Within VASP (PBEsol with hybrid band edges), a 4H-SiC sample with 10^18.4 aluminum impurity atoms per cubic centimeter, grown at an anion share of 1 and a temperature of 1500 °C is found to have a log₁₀ of the hole density in cm⁻³ of 16.17, a log₁₀ of the charge carried by compensating defects in e per cm³ of 14.03 and a dopant supersaturation of -0.541 eV. A (1 0 0) slab of YBiCl6 (#38) (against: GaAs) was studied in HSE06, with the vacuum from r2SCAN+rVV10, where its ionisation energy calculated with HSE06 equals 7.58 eV and its E_vac − E_C (HSE06) equals 3.52 eV.